## Ca$_3$SbBO$_3$ (P6$_3$/mmc), F substituting for O (FO)
r²SCAN with HSE06 band edges results
remark: further charges may be stable
ZPL position for hole capture by a center of charge -1: 2.28 eV
structural relaxation energy after a defect of charge -1 captures a hole: 0.90 eV
mean phonon energy ħω for hole capture at q = -1: 68 meV
Huang–Rhys factor S (lower bound, hole capture, q = -1): 13.2
classical activation energy for non-radiative capture of a hole by the defect with charge -1: 0.53 eV
E$_{em}$ (radiative h⁺ capture, initial charge -1): 1.38 eV

## LaAgW$_2$O$_8$(11$\bar{1}$) surface (C2/m), terminated by 2 O, with WO beneath
DFT (r2SCAN) results
E$_{surf}$: 0.6 J/m2

## RbCON$_4$H(010) surface (P$\bar{1}$), Rb-terminated, with O beneath, from the bulk band edges
DFT (r2SCAN) results
IP: 4.4 eV

## huntite CaMg$_3$(CO$_3$)$_4$, La substituting for Ca (LaCa)
r²SCAN with HSE06 band edges results
remark: further charges may be stable
PL FWHM (300 K, hole capture, initial charge -1): 1.01 eV